{"formula": "W(110) with a terrace Cl density of 0.9 per nm²", "case": "etch step *WO2 + *Cl → WO2Cl(g) (the W is an adatom, and takes Cl from the terrace), surface area of 1.13 nm² per cell", "xc": "rev-vdW-DF2//r2SCAN+rVV10", "remark": "not checked against measurements; the open-shell product is less sure", "reaction energy (to the separated products) [eV]": 5.83, "desorption energy of the gaseous product [eV]": 5.15, "desorption energy of the gaseous product (from its lowest adsorbed form found) [eV]": 5.21}
{"formula": "hydroxylated α-Al₂O₃(0001) (15.3 bridging OH per nm²) with adsorbed GeH₄", "case": "undissociated, 0.73 molecules/nm²", "xc": "r2SCAN+rVV10", "remark": "not checked against measurements", "adsorption energy (negative if bound) [eV]": -0.28}
{"formula": "Ru", "sg": "P63/mmc", "case": "jump of one solute Mo atom into a neighboring Ru vacancy, 2.7 Å jump with fractional vector 1, 1, 0", "xc": "RPBE + a wind-force scattering model", "remark": "the same calculation in r2SCAN missed its lab check; its sign is often wrong in transition metals", "electron-wind coefficient K, the wind's effective charge times the resistivity (negative if pushed along the electron flow) (current along the jump) [μΩ cm]": 165}
{"formula": "wurtzite gallium nitride", "case": "Zn_Ga-Hᵢ associate, charge 0, atom: Zn with 1 H at 1.81 Å and 3 N at 1.94 Å, part of the defect", "xc": "HSE06 ΔSCF on r2SCAN geometries", "remark": "such values missed their lab check, which had only other elements", "core-level Zn 2p binding-energy shift (relative to Zn on Ga's site at charge -1) [eV]": 1.39}
{"formula": "pristine m-HfO₂(1̄11)", "case": "ordered monolayer of the alcohol C8H18O (R-OH → RO* + H*, R = octyl, H* on a surface anion)", "xc": "rev-vdW-DF2", "remark": "not checked against measurements; a small difference, which magnifies errors; at one density or more, protons moved, so the layer isn't quite the equation's product", "reaction energy per added molecule (on going from 2.29 to 4.58 per nm², negative if favourable) [eV]": -1.7}
{"formula": "amorphous indium gallium oxide with an atomic In:Ga ratio of 1:1", "case": "O atom (bonded to 1 In and 2 Ga; 2.55 Å from the defect) at interstitial H (charge -1; as H on metal; nearest metals In at 1.9 Å, In at 2.0 Å, Ga at 2.6 Å, In at 2.9 Å and Ga at 3.4 Å)", "xc": "r²SCAN", "remark": "such values missed their lab check; a learned potential made the glass; usually not the lowest form at this charge; includes a lasting rearrangement of the glass", "quadrupole coupling C_Q of ¹⁷O [MHz]": 5.63, "field-gradient asymmetry η": 0.26}
{"formula": "the aqueous cleavage of the Si-O bond of Si(OSi(OH)3)(OH)2-OSi(OH)3 (a cluster model of SiO2) by HF2⁻", "case": "3 further explicit waters, etchant at 1 mol/L, associative path", "xc": "LC-ωPBE-D3(BJ)/SMD//B3LYP-D4", "remark": "this method missed its lab check; the change with temperature is unreliable", "log10 of the Eyring rate per bond in s⁻¹ (80 °C, 1 mol/L of etchant)": 5.5}
{"formula": "4H-SiC (P63mc) with Bi on 6.25% of the Si sites (3.0×10²¹ cm⁻³)", "case": "periodic array of neutral dopants, site beside 4 C (quasi-cubic), at the undoped r2SCAN lattice, site symmetry 3m, no spin-orbit coupling", "xc": "HSE06 on r2SCAN geometries", "remark": "this method missed its lab check; another form is close in energy, and other methods may prefer it", "optical effective mass (undoped host with as many electrons in rigid bands) [m_e]": 0.497, "unscreened plasma energy (undoped host with as many electrons in rigid bands) [eV]": 2.90}
{"formula": "α-cristobalite SiO2(101) with 4.9 single silanols per nm²", "case": "band of the O-H stretch of weakly hydrogen-bonded OH bonded to Si (one mode per cell) at the reacting site before the step O-H* + InMe3 → O-InMe2* + CH4, 1.6 nm² cell", "xc": "PBEsol", "remark": "not checked against measurements; rough, from few k-points", "infrared intensity (per cell, summed over both in-plane directions) [km/mol]": 540}
{"formula": "amorphous indium gallium oxide with an atomic In:Ga ratio of 2:1", "case": "O atom (bonded to 4 In; 3.23 Å from the defect) at interstitial H (charge -1; as H on metal; nearest metals In at 1.9 Å, In at 1.9 Å, Ga at 2.5 Å, Ga at 2.6 Å and In at 3.2 Å)", "xc": "LAK on r2SCAN geometries", "remark": "such values missed their lab check; a learned potential made the glass; usually not the lowest form at this charge; includes a lasting rearrangement of the glass", "quadrupole coupling C_Q of ¹⁷O [MHz]": 2.05}
{"formula": "gas-phase ion-pair formation e⁻ + Ta(NtBu)(NMe2) → Ta(NMe2)⁻ + NtBu⁺ (rearranged) + e⁻", "xc": "PBE0-D3(BJ)//ωB97X-D3(BJ)", "remark": "not checked against measurements", "thermochemical threshold energy at 0 K [eV]": 11.46}
{"formula": "Si(111), with one H on each top Si atom", "case": "etch step (*Si)SiF3 → *SiF + SiF2(g) (SiF2 leaving; once the site has reacted with 2 HF), 1.15 nm² cell", "xc": "r2SCAN+rVV10", "Si-F distance at the transition state (a bond that the reaction forms) [Å]": 2.18, "Si-F distance at the transition state (a bond that the reaction breaks) [Å]": 1.72, "Si-Si distance at the transition state (a bond that the reaction breaks) [Å]": 3.02, "lower bound on the transition state's imaginary frequency [cm-1]": 215}
{"formula": "the gas-phase ion-pair formation e⁻ + WCl4Br → WCl3Br⁺ + Cl⁻ + e⁻", "xc": "PBE0-D3(BJ)//ωB97X-D3(BJ)", "remark": "not checked against measurements", "thermochemical threshold energy at 0 K [eV]": 7.25}
{"formula": "single Ir adatom at a densely packed step edge of Cu(100)", "xc": "transition-state theory on PBEsol with r2SCAN+rVV10's prefactor", "remark": "the same calculation in r2SCAN+rVV10 missed its lab check on barriers; the adatom is metastable, as it's lower once it enters or rearranges the surface; the prefactor is assumed, and may be tenfold off", "rate per path of descending the step by exchange (25 °C) [s⁻¹]": 40000, "rate per path of descending the step by exchange (100 °C) [s⁻¹]": 1.5e+06, "rate per path of descending the step by exchange (250 °C) [s⁻¹]": 9.7e+07, "rate per path of descending the step by exchange (400 °C) [s⁻¹]": 9.7e+08}
{"formula": "amorphous 1:1:2 indium-gallium-zinc oxide", "case": "Ga atom (neighbours O at 1.84, 1.85 and 1.93 Å; nearest metal Ga at 2.99 Å; 1.6 Å from the defect) with the most spin in its sphere at an O vacancy (charge +1; the missing O was bonded to 1 In, 1 Ga and 1 Zn; nearest metals Ga at 1.6 Å, In at 2.0 Å, Zn at 2.4 Å, Zn at 3.2 Å and Zn at 3.3 Å)", "xc": "r²SCAN", "remark": "not checked against measurements; a learned potential made the glass; this method's Ga and In couplings were 30 to 70% too small in two measured radicals; the isotropic part lacks core polarization; this form is never the stable one in HSE06", "isotropic ⁶⁹Ga hyperfine coupling [MHz]": 1889, "principal ⁶⁹Ga hyperfine value (smallest in size) [MHz]": 1821, "principal ⁶⁹Ga hyperfine value (middle in size) [MHz]": 1824, "principal ⁶⁹Ga hyperfine value (largest in size) [MHz]": 2022}
{"formula": "amorphous 1:3:2 indium-gallium-zinc oxide", "case": "mean spectrum of 32 random O atoms, free of defects, 1 eV spectral broadening, measured ZnO peak used as the energy calibration standard", "xc": "r2SCAN with half a core hole", "remark": "such values missed their lab check; a learned potential made the glass", "onset of the O K-edge absorption (where the cross-section reaches 0.25 Mb) [eV]": 532.22, "centroid of the O K-edge absorption (over 528 to 548 eV) [eV]": 539.03, "peak energy of the O K-edge absorption (the only peak) [eV]": 536.1}
{"formula": "gas-phase reaction GaBr3 + H2S → GaBr2(SH) + HBr", "xc": "transition-state theory on r2SCAN-D4//PBE0-D3(BJ)", "remark": "not checked against measurements; the saddle lies below the separated products; the barrier from the reactants' complex may be much higher", "log10 of the rate per molecule in s⁻¹ under 100 Pa of the co-reactant (200 °C)": 1.7, "log10 of the rate per molecule in s⁻¹ under 100 Pa of the co-reactant (300 °C)": 1.8, "log10 of the rate per molecule in s⁻¹ under 100 Pa of the co-reactant (400 °C)": 2.0}
{"formula": "near-interface V_O, a-Al₂O₃ on bixbyite In₂O₃(001)", "case": "2.4 Å into the bixbyite In2O3 from interface 1, total charge +1, reaction: H in the O vacancy → the vacancy + H on a nearby anion", "xc": "HSE06", "remark": "one path at one site in one model; the products have a lower arrangement; not checked against measurements", "reverse barrier [eV]": 0.81, "reaction energy (final less initial state) [eV]": 0.91}
{"formula": "pair of neutral Zr and Bi atoms in vacuum", "case": "state: lowest found, energy reference: free atoms", "xc": "scalar-relativistic LDA", "remark": "not checked against measurements", "interaction energy (0.35 Å apart) [eV]": 11090.8, "interaction energy (0.4 Å apart) [eV]": 7632.5, "interaction energy (0.45 Å apart) [eV]": 5345.0, "interaction energy (0.5 Å apart) [eV]": 3834.2, "interaction energy (0.6 Å apart) [eV]": 2122.0, "interaction energy (0.7 Å apart) [eV]": 1247.1}
{"formula": "amorphous 1:2:1 indium-gallium-zinc oxide", "case": "In atom (neighbours O at 2.19, 2.19, 2.22, 2.25 and 2.31 Å; H at 1.75 Å; nearest metal Zn at 2.94 Å; 1.75 Å from the defect) at interstitial H (charge -1; as H on metal; nearest metals In at 1.8 Å, Ga at 2.2 Å, Ga at 2.7 Å, Zn at 3.1 Å and In at 3.1 Å)", "xc": "LAK on r2SCAN geometries", "remark": "such values missed their lab check, which had only other elements; a learned potential made the glass; usually not the lowest form at this charge", "quadrupole coupling C_Q of ¹¹⁵In [MHz]": -323, "field-gradient asymmetry η": 0.21}
{"formula": "Y-doped polar orthorhombic Hf₀.₅Zr₀.₅O₂ (Pca2₁) with Y on 18.8% of cation sites and charge-compensating vacancies on 4.69% of O sites", "case": "cell and ions relaxed to zero stress, single Hf₁₃Zr₁₃Y₆O₆₁ SQS cell", "xc": "HSE06", "remark": "not checked against measurements; the polar phase is strongly distorted; a more distorted form of the stress-free polar phase is lower", "Hill bulk modulus [GPa]": 196, "Hill shear modulus [GPa]": 88}
{"formula": "gas-phase dissociative ionization e⁻ + TiCp(OH) → Ti(OH) + Cp⁺ + 2 e⁻", "xc": "PBE0-D3(BJ)//ωB97X-D3(BJ)", "remark": "not checked against measurements; a ground state's spin is unsure", "thermochemical threshold energy at 0 K [eV]": 12.69}
{"formula": "gas-phase dissociative electron attachment e⁻ + nOctSH → CH3CH2CH2CH2CH2CH2CH2CH2 + SH⁻", "case": "parent molecule: 1-octanethiol", "xc": "ωB97M-V//ωB97X-D3(BJ)", "remark": "not checked against measurements", "thermochemical threshold energy at 0 K [eV]": 0.91}
{"formula": "bare β-Ga2O3(010)", "case": "O atom (in ClMoO2; bonded to Mo) of the adsorbed product of the step MoO2Cl2 → MoO2Cl* + Cl*, coverage 0.73 per nm²", "xc": "r2SCAN ΔSCF on r2SCAN+rVV10 geometries", "remark": "its lab check passed, but had no case like this; the surface is metastable, as it has a lower form; the product may have lower forms; less sure, as electrons probably drifted into a level that the hole pulls down", "core-level O 1s binding energy (from the vacuum level of the adsorbate-free surface, calibrated to one measured line) [eV]": 537.35, "core-level O 1s binding-energy shift (relative to the substrate's own line) [eV]": 1.01, "final-state (screening) part of the O 1s shift (relative to the substrate's own line) [eV]": -0.53}